At the PBEsol on HSE06 geometries level, a Si dangling bond (backed by three Si) (charge 0; spin moment 1 μB; 0.8 Å into the Si0.75Ge0.25 from the interface; nearest its centre are Si at 0.0 Å, Si at 2.3 Å and Si at 2.3 Å) in a stack of SiO2 on Si0.75Ge0.25(001) strained to Si (remark: atoms' shifts narrowly missed their lab check; one small model of the interface; the alloy is an ordered stand-in) shows an initial-state O 1s XPS shift produced by the defect at a single atomic site 3.7 Å from its center of 0.02 eV, a defect-induced initial-state Si 2p binding-energy shift averaged over 2 atoms 3.8 Å from the defect center of 0.01 eV, a defect-induced initial-state Si 2p binding-energy shift averaged over 3 atoms 4.0 Å from the defect center of -0.01 eV, a defect-induced initial-state Si 2p binding-energy shift averaged over 2 atoms 4.1 Å from the defect center of 0.00 eV and an initial-state O 1s XPS shift produced by the defect at a single atomic site 4.1 Å from its center of -0.02 eV.
According to PBEsol on HSE06 geometries, C on Si's site (charge 0; 0.9 Å into the 4H-SiC from the interface; nearest its centre are C at 0.0 Å, O at 1.4 Å and N at 1.5 Å) in a stack of nitrided 4H-SiC(11-20)/SiO2 stack (remark: atoms' shifts narrowly missed their lab check; one small model of the interface) has an initial-state O 1s XPS shift produced by the defect at a single atomic site 1.4 Å from its center of 0.41 eV, an initial-state N 1s XPS shift produced by the defect at a single atomic site 1.5 Å from its center of 0.42 eV, an initial-state N 1s XPS shift produced by the defect at a single atomic site 1.6 Å from its center of 0.43 eV, an initial-state C 1s XPS shift produced by the defect at a single atomic site 1.6 Å from its center of 0.63 eV, a defect-induced initial-state Si 2p binding-energy shift for one atom 2.8 Å from the defect center (3rd highest value among 3 site types at that distance) of -0.07 eV and a defect-induced Si 2p BE shift without final-state effects (one atom 2.8 Å from the defect center, 2nd highest signed value of the 3 site types there) of 0.03 eV.
According to PBEsol on HSE06 geometries, an O vacancy (charge +2; 1.2 Å into the amorphous Al2O3 from the interface; nearest its centre are O at 1.6 Å, Al at 2.0 Å and O at 2.6 Å) in a stack of amorphous Al2O3 on amorphous InGa3Zn2O8 (remark: atoms' shifts narrowly missed their lab check; one small model of the interface; includes a wider rearrangement of the stack; atoms move off their sites) has an initial-state O 1s XPS shift produced by the defect at a single atomic site 3.3 Å from its center of -0.20 eV, an initial-state Al 2p XPS shift produced by the defect at a single atomic site 3.4 Å from its center of 0.90 eV, an initial-state Ga 2p XPS shift produced by the defect at a single atomic site 3.4 Å from its center of 0.29 eV, an initial-state Zn 2p XPS shift produced by the defect at a single atomic site 3.5 Å from its center of 0.29 eV and an initial-state O 1s XPS shift produced by the defect at a single atomic site 3.6 Å from its center of 0.16 eV.
At the PBEsol on r2SCAN geometries level, N on O's site (2.4 Å into the amorphous HfO2 from the electrode's outer plane; nearest its centre are N at 0.0 Å, Hf at 2.0 Å and Hf at 2.0 Å) in a stack of amorphous HfO2 between TiN(001) electrodes (remark: atoms' shifts narrowly missed their lab check; one small model of the interface; the stack has a lower, rebuilt form; includes a wider rearrangement of the stack) shows an initial-state O 1s XPS shift produced by the defect at a single atomic site 3.2 Å from its center of 0.04 eV, an initial-state N 1s XPS shift produced by the defect at a single atomic site 3.3 Å from its center of 0.02 eV and an initial-state O 1s XPS shift produced by the defect at a single atomic site 3.4 Å from its center of 0.48 eV.
At the PBEsol on HSE06 geometries level, a Ga vacancy with added 2 H (charge -1; 2.4 Å into the amorphous InGaZnO4 from the interface; nearest its centre are H at 1.3 Å, H at 1.4 Å and O at 1.6 Å) in a stack of amorphous SiO2 on amorphous InGaZnO4 (remark: atoms' shifts narrowly missed their lab check; one small model of the interface; includes a wider rearrangement of the stack; atoms move off their sites) shows an initial-state O 1s XPS shift produced by the defect at a single atomic site 4.4 Å from its center of -0.03 eV.
At the PBEsol on HSE06 geometries level, an O vacancy with added H (charge +3; 3.7 Å into the amorphous Al2O3 from the interface; nearest its centre are H at 0.0 Å, O at 1.0 Å and O at 1.7 Å) in a stack of amorphous Al2O3 on amorphous InGaZn4O7 (remark: atoms' shifts narrowly missed their lab check; one small model of the interface; includes a wider rearrangement of the stack; atoms move off their sites; the passivant doesn't stay bonded at the defect; a lower structure may be missing) shows an initial-state O 1s XPS shift produced by the defect at a single atomic site 1.0 Å from its center of 2.07 eV, an initial-state O 1s XPS shift produced by the defect at a single atomic site 1.7 Å from its center of 1.34 eV, a defect-induced initial-state Al 2p binding-energy shift for one atom 2.3 Å from the defect center (lower-valued of 2 site types at that distance) of 0.64 eV, a defect-induced Al 2p BE shift without final-state effects (one atom 2.3 Å from the defect center, higher signed value of the 2 site types there) of 0.79 eV, an initial-state Al 2p XPS shift produced by the defect at a single atomic site 2.4 Å from its center of 0.78 eV and an initial-state O 1s XPS shift produced by the defect at a single atomic site 2.4 Å from its center of 0.72 eV.
According to PBEsol on HSE06 geometries, an O vacancy (charge +2; 4.3 Å into the amorphous Al2O3 from the interface; nearest its centre are O at 1.4 Å, Al at 1.9 Å and Al at 2.0 Å) in a stack of Si(001)–Al2O3 interface (remark: atoms' shifts narrowly missed their lab check; one small model of the interface; includes a wider rearrangement of the stack; an unsure alignment) has a defect-induced O 1s BE shift without final-state effects (one atom 3.1 Å from the defect center, higher signed value of the 2 site types there) of 0.76 eV, a defect-induced initial-state O 1s binding-energy shift for one atom 3.2 Å from the defect center (lower-valued of 2 site types at that distance) of 0.12 eV, a defect-induced O 1s BE shift without final-state effects (one atom 3.2 Å from the defect center, higher signed value of the 2 site types there) of 0.62 eV, an initial-state O 1s XPS shift produced by the defect at a single atomic site 3.5 Å from its center of 0.39 eV and an initial-state Al 2p XPS shift produced by the defect at a single atomic site 3.6 Å from its center of 0.28 eV.
At the PBEsol on HSE06+D3(BJ) geometries level, an O dangling bond (backed by two Al) (charge 0; spin moment 1 μB; 1.7 Å into the amorphous Al2O3 from the interface; nearest its centre are O at 0.0 Å, Al at 1.8 Å and Al at 1.9 Å) in a stack of amorphous Al2O3/monolayer MoS2 stack (remark: atoms' shifts narrowly missed their lab check; one small model of the interface) shows an initial-state O 1s XPS shift produced by the defect at a single atomic site 0.0 Å from its center of -0.98 eV, an initial-state Al 2p XPS shift produced by the defect at a single atomic site 1.8 Å from its center of -0.41 eV, an initial-state Al 2p XPS shift produced by the defect at a single atomic site 1.9 Å from its center of -0.43 eV, a defect-induced initial-state O 1s binding-energy shift for one atom 2.6 Å from the defect center (lower-valued of 2 site types at that distance) of -0.23 eV, a defect-induced O 1s BE shift without final-state effects (one atom 2.6 Å from the defect center, higher signed value of the 2 site types there) of 0.24 eV and an initial-state O 1s XPS shift produced by the defect at a single atomic site 2.7 Å from its center of 0.01 eV.
According to PBEsol on HSE06+D3(BJ) geometries, an O dangling bond (backed by one Hf) with F in place of the O (charge 0; 1.5 Å into the amorphous HfO2 from the interface; nearest its centre are F at 0.0 Å, Hf at 1.9 Å and O at 2.9 Å) in a stack of amorphous HfO2/monolayer WS2 stack (remark: atoms' shifts narrowly missed their lab check; one small model of the interface) has an initial-state O 1s XPS shift produced by the defect at a single atomic site 4.1 Å from its center of -0.01 eV.
According to PBEsol on HSE06 geometries, an O vacancy with added S (charge +2; 1.6 Å into the amorphous InGaZnO4 from the interface; nearest its centre are S at 0.0 Å, O at 1.7 Å and Ga at 2.3 Å) in a stack of amorphous Al2O3 on amorphous InGaZnO4 (remark: atoms' shifts narrowly missed their lab check; one small model of the interface) has an initial-state O 1s XPS shift produced by the defect at a single atomic site 1.7 Å from its center of 2.98 eV, an initial-state Ga 2p XPS shift produced by the defect at a single atomic site 2.3 Å from its center of 1.15 eV, an initial-state In 3d XPS shift produced by the defect at a single atomic site 2.6 Å from its center of 0.66 eV, an initial-state O 1s XPS shift produced by the defect at a single atomic site 2.9 Å from its center of 0.91 eV, an initial-state In 3d XPS shift produced by the defect at a single atomic site 2.9 Å from its center of 1.13 eV and an initial-state O 1s XPS shift produced by the defect at a single atomic site 3.0 Å from its center of 0.32 eV.
According to PBEsol on HSE06 geometries, a regular Si-Si bond with added F (charge -1; 0.3 Å into the amorphous SiO2 from the interface; nearest its centre are Si at 1.3 Å, Si at 1.7 Å and F at 1.9 Å) in a stack of Si(001)–SiO2 interface (remark: atoms' shifts narrowly missed their lab check; one small model of the interface; the passivant doesn't stay bonded at the defect) has a defect-induced O 1s BE shift without final-state effects (one atom 2.8 Å from the defect center, higher signed value of the 2 site types there) of -0.35 eV, a defect-induced initial-state Si 2p binding-energy shift for one atom 3.0 Å from the defect center (lower-valued of 2 site types at that distance) of -0.39 eV, a defect-induced Si 2p BE shift without final-state effects (one atom 3.0 Å from the defect center, higher signed value of the 2 site types there) of -0.22 eV, an initial-state O 1s XPS shift produced by the defect at a single atomic site 3.4 Å from its center of -0.38 eV, an initial-state Si 2p XPS shift produced by the defect at a single atomic site 3.5 Å from its center of -0.33 eV and an initial-state O 1s XPS shift produced by the defect at a single atomic site 3.6 Å from its center of -0.38 eV.
According to PBEsol on r2SCAN geometries, an O vacancy (1.4 Å outside the electrode's outer plane; nearest its centre are W at 1.9 Å, Al at 2.0 Å and W at 2.1 Å) in a stack of amorphous Al2O3 capacitor with W(110) electrodes and 6.2 excess O atoms per nm² (remark: atoms' shifts narrowly missed their lab check; one small model of the interface; the stack has a lower, rebuilt form) has a defect-induced initial-state O 1s binding-energy shift averaged over 2 atoms 2.7 Å from the defect center of 0.03 eV, an initial-state O 1s XPS shift produced by the defect at a single atomic site 2.9 Å from its center of -0.02 eV, an initial-state W 4f XPS shift produced by the defect at a single atomic site 3.1 Å from its center of -0.01 eV, an initial-state Al 2p XPS shift produced by the defect at a single atomic site 3.2 Å from its center of -0.01 eV, an initial-state Al 2p XPS shift produced by the defect at a single atomic site 3.3 Å from its center of -0.02 eV and a defect-induced initial-state O 1s binding-energy shift for one atom 3.3 Å from the defect center (lower-valued of 2 site types at that distance) of -0.02 eV.
According to PBEsol on HSE06 geometries, an O vacancy (charge +2; 4.1 Å into the amorphous SiO2 from the interface at the N face (000-1) of GaN; nearest its centre are Si at 2.0 Å, Si at 2.1 Å and O at 2.3 Å) in a stack of polar-oriented GaN with SiO2 overlayers (remark: atoms' shifts narrowly missed their lab check; one small model of the interface) has a defect-induced O 1s BE shift without final-state effects (one atom 2.7 Å from the defect center, higher signed value of the 2 site types there) of 2.24 eV, an initial-state O 1s XPS shift produced by the defect at a single atomic site 2.8 Å from its center of 2.94 eV, a defect-induced initial-state Si 2p binding-energy shift for one atom 3.4 Å from the defect center (lower-valued of 2 site types at that distance) of 1.30 eV, a defect-induced Si 2p BE shift without final-state effects (one atom 3.4 Å from the defect center, higher signed value of the 2 site types there) of 1.81 eV, an initial-state O 1s XPS shift produced by the defect at a single atomic site 3.4 Å from its center of 1.75 eV and a defect-induced initial-state Si 2p binding-energy shift for one atom 3.5 Å from the defect center (lower-valued of 2 site types at that distance) of 0.77 eV.
At the PBEsol on HSE06 geometries level, an O vacancy with added N (charge +4; spin moment 1 μB; 0.3 Å into the amorphous In2O3 from the interface; nearest its centre are N at 0.0 Å, O at 1.3 Å and O at 1.4 Å) in a stack of amorphous HfO2 film on amorphous In2O3 (remark: atoms' shifts narrowly missed their lab check; one small model of the interface; includes a wider rearrangement of the stack; atoms move off their sites) shows an initial-state O 1s XPS shift produced by the defect at a single atomic site 1.3 Å from its center of 2.63 eV, an initial-state O 1s XPS shift produced by the defect at a single atomic site 1.4 Å from its center of 2.80 eV, an initial-state Hf 4f XPS shift produced by the defect at a single atomic site 2.3 Å from its center of 0.46 eV, an initial-state Hf 4f XPS shift produced by the defect at a single atomic site 2.4 Å from its center of 0.21 eV, an initial-state O 1s XPS shift produced by the defect at a single atomic site 2.7 Å from its center of 0.40 eV and a defect-induced initial-state O 1s binding-energy shift for one atom 2.8 Å from the defect center (lower-valued of 2 site types at that distance) of 0.37 eV.
At the PBEsol on HSE06 geometries level, an O vacancy with added 2 H (charge +2; 5.1 Å into the amorphous InGaZnO4 from the interface; nearest its centre are H at 1.3 Å, H at 1.4 Å and O at 1.8 Å) in a stack of amorphous HfO2 film on amorphous InGaZnO4 (remark: atoms' shifts narrowly missed their lab check; one small model of the interface; includes a wider rearrangement of the stack; the passivant doesn't stay bonded at the defect) shows a defect-induced O 1s BE shift without final-state effects (one atom 4.1 Å from the defect center, higher signed value of the 2 site types there) of 1.10 eV.
At the PBEsol on HSE06 geometries level, an O vacancy with added 2 H (charge +4; 2.0 Å into the amorphous Al2O3 from the interface; nearest its centre are O at 1.2 Å, H at 1.7 Å and Al at 1.8 Å) in a stack of amorphous Al2O3 film on amorphous SiO2 (remark: atoms' shifts narrowly missed their lab check; one small model of the interface; includes a wider rearrangement of the stack; an unsure alignment; atoms move off their sites; the passivant doesn't stay bonded at the defect) shows an initial-state O 1s XPS shift produced by the defect at a single atomic site 4.4 Å from its center of 1.94 eV.
At the PBEsol on HSE06 geometries level, an O vacancy (charge +2; 0.6 Å into the amorphous SiO2 from the interface; nearest its centre are O at 1.6 Å, Si at 1.8 Å and O at 1.9 Å) in a stack of monoclinic HfO2(001)/amorphous SiO2 stack (remark: atoms' shifts narrowly missed their lab check; one small model of the interface; atoms move off their sites) shows an initial-state O 1s XPS shift produced by the defect at a single atomic site 3.2 Å from its center of 0.73 eV, a defect-induced initial-state Si 2p binding-energy shift averaged over 2 atoms 3.3 Å from the defect center of 0.65 eV, an initial-state Hf 4f XPS shift produced by the defect at a single atomic site 3.4 Å from its center of 1.07 eV and an initial-state Si 2p XPS shift produced by the defect at a single atomic site 3.4 Å from its center of 0.60 eV.
According to PBEsol on HSE06 geometries, interstitial H (charge +1; 2.0 Å into the amorphous SiO2 from the interface; nearest its centre are H at 0.0 Å, O at 1.0 Å and Si at 2.3 Å) in a stack of amorphous ZrO2 film on amorphous SiO2 (remark: atoms' shifts narrowly missed their lab check; one small model of the interface) has an initial-state O 1s XPS shift produced by the defect at a single atomic site 1.0 Å from its center of 2.34 eV, an initial-state Si 2p XPS shift produced by the defect at a single atomic site 2.3 Å from its center of 0.96 eV, an initial-state O 1s XPS shift produced by the defect at a single atomic site 2.6 Å from its center of 0.59 eV, a defect-induced initial-state O 1s binding-energy shift averaged over 2 atoms 2.8 Å from the defect center of 0.42 eV, an initial-state Zr 3d XPS shift produced by the defect at a single atomic site 3.0 Å from its center of 0.54 eV and an initial-state O 1s XPS shift produced by the defect at a single atomic site 3.0 Å from its center of 0.32 eV.
At the PBEsol on r2SCAN geometries level, Mg on Hf's site (3.2 Å into the monoclinic HfO2(010) from the electrode's outer plane; nearest its centre are Mg at 0.0 Å, O at 2.0 Å and O at 2.0 Å) in a stack of monoclinic HfO2(010) between Mo(110) electrodes with 5.6 more O per nm² (remark: atoms' shifts narrowly missed their lab check; one small model of the interface) shows an initial-state O 1s XPS shift produced by the defect at a single atomic site 2.5 Å from its center of -0.60 eV, an initial-state Hf 4f XPS shift produced by the defect at a single atomic site 3.2 Å from its center of -0.24 eV, an initial-state Hf 4f XPS shift produced by the defect at a single atomic site 3.3 Å from its center of -0.19 eV, an initial-state ΔBE(Hf 4f) due to the defect (avg. of 2 atoms, lower ΔBE of 2 site types 3.4 Å from defect center) of -0.31 eV, a defect-induced Hf 4f BE shift without final-state effects (one atom 3.4 Å from the defect center, higher signed value of the 2 site types there) of -0.26 eV and an initial-state Mo 3d XPS shift produced by the defect at a single atomic site 3.5 Å from its center of 0.11 eV.